DFT results

[r²SCAN] monoclinic SbO2F (space group Cc, monoclinic) (remark: signs depend on the cell's orientation): piezoelectric modulus e11 = -0.03 C/m², piezoelectric modulus e12 = 0.09 C/m², piezoelectric modulus e13 = -0.08 C/m², piezoelectric modulus e15 = -0.25 C/m², piezoelectric modulus e24 = 0.04 C/m², piezoelectric modulus e26 = 0.25 C/m²
[r²SCAN+rVV10 and r²SCAN] tetragonal CuGa3As2Te2 (space group P-4m2, tetragonal) (remark: signs depend on the cell's orientation): piezoelectric modulus e15 = -0.17 C/m², piezoelectric modulus e31 = -0.15 C/m²
[r²SCAN+rVV10 and r²SCAN] C8H6CdClN3O3S (space group P21) (remark: signs depend on the cell's orientation): piezoelectric modulus e34 = 0.01 C/m², piezoelectric modulus e36 = 0.02 C/m²
[r²SCAN] tetragonal Mg2CdZn2S5 (space group I-4m2, tetragonal) (remark: signs depend on the cell's orientation): piezoelectric modulus e15 = -0.28 C/m², piezoelectric modulus e31 = -0.22 C/m²
[r²SCAN] Mg2ZnTeO6 (space group R3) (remark: signs depend on the cell's orientation): piezoelectric modulus e11 = -0.27 C/m², piezoelectric modulus e14 = 0.12 C/m², piezoelectric modulus e15 = 0.44 C/m², piezoelectric modulus e22 = 0.26 C/m², piezoelectric modulus e31 = 0.57 C/m², piezoelectric modulus e33 = 1.05 C/m²
[r²SCAN] Ag3PdF7 (space group Cm) (remark: signs depend on the cell's orientation): piezoelectric modulus e11 = 0.08 C/m², piezoelectric modulus e12 = 0.16 C/m², piezoelectric modulus e13 = 0.30 C/m², piezoelectric modulus e15 = 0.04 C/m², piezoelectric modulus e24 = 0.65 C/m², piezoelectric modulus e26 = -0.18 C/m²
[r²SCAN] orthorhombic La2WO6 (space group Pmn2_1, orthorhombic) (remark: signs depend on the cell's orientation): piezoelectric modulus e15 = 0.23 C/m², piezoelectric modulus e24 = -0.10 C/m², piezoelectric modulus e31 = 0.48 C/m², piezoelectric modulus e32 = 0.41 C/m², piezoelectric modulus e33 = -0.08 C/m²
[r²SCAN+U and HSE06] monoclinic ferrous titanate (space group Cc, monoclinic) (remark: signs depend on the cell's orientation): piezoelectric modulus e31 = 0.99 C/m², piezoelectric modulus e32 = 1.10 C/m², piezoelectric modulus e33 = 2.12 C/m², piezoelectric modulus e35 = 0.08 C/m²
[r²SCAN+rVV10 and r²SCAN] triclinic MgGa2Te2Se2 (space group P1, triclinic) (remark: signs depend on the cell's orientation): piezoelectric modulus e21 = -0.02 C/m², piezoelectric modulus e22 = 0.04 C/m², piezoelectric modulus e23 = 0.00 C/m², piezoelectric modulus e24 = -0.01 C/m², piezoelectric modulus e25 = -0.09 C/m², piezoelectric modulus e26 = 0.02 C/m²
[r²SCAN+U and HSE06] orthorhombic rubidium vanadyl phosphate (space group P2_12_12_1, orthorhombic) (remark: signs depend on the cell's orientation): piezoelectric modulus e14 = 0.07 C/m², piezoelectric modulus e25 = 0.04 C/m², piezoelectric modulus e36 = 0.07 C/m²
[r²SCAN+rVV10 and r²SCAN] monoclinic SrSn3Se4 (space group Pm, monoclinic) (remark: signs depend on the cell's orientation): piezoelectric modulus e31 = -0.36 C/m², piezoelectric modulus e32 = -0.34 C/m², piezoelectric modulus e33 = -0.77 C/m², piezoelectric modulus e35 = 0.43 C/m²
[r²SCAN+rVV10 and r²SCAN] Zn3BeTe4 (space group I-42m) (remark: signs depend on the cell's orientation): piezoelectric modulus e14 = 0.07 C/m², piezoelectric modulus e36 = 0.08 C/m²
[r²SCAN] tetragonal Cu2GaAlSe4 (space group I-42m, tetragonal) (remark: signs depend on the cell's orientation): piezoelectric modulus e14 = 0.01 C/m², piezoelectric modulus e36 = 0.03 C/m²
[r²SCAN] monoclinic LaY3O6 (space group C2, monoclinic) (remark: signs depend on the cell's orientation): piezoelectric modulus e34 = -0.03 C/m², piezoelectric modulus e36 = 0.01 C/m²
[r²SCAN+U and HSE06] monoclinic NH4NaMnP2O7·3H2O (space group Cc, monoclinic) (remark: signs depend on the cell's orientation): piezoelectric modulus e11 = -0.10 C/m², piezoelectric modulus e12 = 0.06 C/m², piezoelectric modulus e13 = 0.03 C/m², piezoelectric modulus e15 = 0.03 C/m², piezoelectric modulus e24 = -0.05 C/m², piezoelectric modulus e26 = -0.09 C/m²
[r²SCAN] tetragonal aluminium antimonate (space group I4_1md, tetragonal) (remark: signs depend on the cell's orientation): piezoelectric modulus e15 = -0.04 C/m², piezoelectric modulus e31 = 0.05 C/m², piezoelectric modulus e33 = -0.02 C/m²
[r²SCAN+U and HSE06] monoclinic CaLaFeMoO6 (space group Pc, monoclinic) (remark: signs depend on the cell's orientation): piezoelectric modulus e31 = -0.02 C/m², piezoelectric modulus e32 = 0.12 C/m², piezoelectric modulus e33 = -0.13 C/m², piezoelectric modulus e35 = 0.06 C/m²
[r²SCAN and HSE06] trigonal BaRhSbO6 (space group P312, trigonal) (remark: signs depend on the cell's orientation): piezoelectric modulus e14 = 0.02 C/m², piezoelectric modulus e22 = -0.23 C/m²
[r²SCAN+U and HSE06] triclinic Zn2V3O8 (space group P1, triclinic) (remark: signs depend on the cell's orientation): piezoelectric modulus e21 = -0.01 C/m², piezoelectric modulus e22 = -0.03 C/m², piezoelectric modulus e23 = -0.02 C/m², piezoelectric modulus e24 = -0.02 C/m², piezoelectric modulus e25 = -0.10 C/m², piezoelectric modulus e26 = -0.05 C/m²
[r²SCAN and HSE06] monoclinic gadolinium calcium oxoborate (space group Cm, monoclinic) (remark: signs depend on the cell's orientation): piezoelectric modulus e31 = 0.40 C/m², piezoelectric modulus e32 = 0.52 C/m², piezoelectric modulus e33 = -0.14 C/m², piezoelectric modulus e35 = -0.04 C/m²
[r²SCAN] clinohedrite (CaZnSiO4·H2O) (remark: signs depend on the cell's orientation): piezoelectric modulus e11 = -0.46 C/m², piezoelectric modulus e12 = 0.00 C/m², piezoelectric modulus e13 = -0.21 C/m², piezoelectric modulus e15 = 0.01 C/m², piezoelectric modulus e24 = -0.10 C/m², piezoelectric modulus e26 = 0.03 C/m²
[r²SCAN+rVV10 and r²SCAN] monoclinic MgZnSe2 (space group Cm, monoclinic) (remark: signs depend on the cell's orientation): piezoelectric modulus e11 = 0.17 C/m², piezoelectric modulus e12 = -0.05 C/m², piezoelectric modulus e13 = -0.11 C/m², piezoelectric modulus e15 = 0.07 C/m², piezoelectric modulus e24 = -0.17 C/m², piezoelectric modulus e26 = -0.07 C/m²
[r²SCAN] half-Heusler VRuSb (remark: signs depend on the cell's orientation): piezoelectric modulus e14 = -2.61 C/m²
[r²SCAN] YBiV2O8 (space group I-4m2) (remark: signs depend on the cell's orientation): piezoelectric modulus e15 = -0.14 C/m², piezoelectric modulus e31 = 0.52 C/m²
[r²SCAN] monoclinic SrZrGe2O7 (space group C2, monoclinic) (remark: signs depend on the cell's orientation): piezoelectric modulus e14 = 0.53 C/m², piezoelectric modulus e16 = 0.35 C/m², piezoelectric modulus e21 = -0.09 C/m², piezoelectric modulus e22 = -0.35 C/m², piezoelectric modulus e23 = -0.37 C/m², piezoelectric modulus e25 = 0.08 C/m²
[r²SCAN] orthorhombic SrMgH4 (space group Cmc2_1, orthorhombic) (remark: signs depend on the cell's orientation): piezoelectric modulus e15 = -0.08 C/m², piezoelectric modulus e24 = 0.18 C/m², piezoelectric modulus e31 = 0.24 C/m², piezoelectric modulus e32 = -0.02 C/m², piezoelectric modulus e33 = -0.74 C/m²
[r²SCAN+rVV10 and r²SCAN] monoclinic InAl2Sb3 (space group Cc, monoclinic) (remark: signs depend on the cell's orientation): piezoelectric modulus e31 = 0.04 C/m², piezoelectric modulus e32 = 0.06 C/m², piezoelectric modulus e33 = -0.10 C/m², piezoelectric modulus e35 = -0.01 C/m²
[r²SCAN+rVV10 and r²SCAN] triclinic SeF (space group P1, triclinic) (remark: signs depend on the cell's orientation): piezoelectric modulus e31 = -0.15 C/m², piezoelectric modulus e32 = -0.04 C/m², piezoelectric modulus e33 = -0.54 C/m², piezoelectric modulus e34 = 0.02 C/m², piezoelectric modulus e35 = 0.07 C/m², piezoelectric modulus e36 = 0.03 C/m²
[r²SCAN+rVV10 and r²SCAN] tetragonal MgGaAlTe4 (space group I-4, tetragonal) (remark: signs depend on the cell's orientation): piezoelectric modulus e14 = 0.08 C/m², piezoelectric modulus e15 = 0.00 C/m², piezoelectric modulus e31 = 0.00 C/m², piezoelectric modulus e36 = 0.12 C/m²
[r²SCAN] orthorhombic Zn2SnGeN4 (space group Pmn2_1, orthorhombic) (remark: signs depend on the cell's orientation): piezoelectric modulus e15 = -0.35 C/m², piezoelectric modulus e24 = -0.35 C/m², piezoelectric modulus e31 = -0.49 C/m², piezoelectric modulus e32 = -0.49 C/m², piezoelectric modulus e33 = 0.83 C/m²
[r²SCAN+rVV10 and r²SCAN] trigonal WMoTe3Se (space group P3m1, trigonal) (remark: signs depend on the cell's orientation): piezoelectric modulus e15 = 0.00 C/m², piezoelectric modulus e22 = 0.02 C/m², piezoelectric modulus e31 = 0.00 C/m², piezoelectric modulus e33 = 0.00 C/m²
[r²SCAN] alpha-CdSO4 (space group Pmn21) (remark: signs depend on the cell's orientation): piezoelectric modulus e15 = -0.28 C/m², piezoelectric modulus e24 = -0.05 C/m², piezoelectric modulus e31 = -0.93 C/m², piezoelectric modulus e32 = 0.95 C/m², piezoelectric modulus e33 = 1.16 C/m²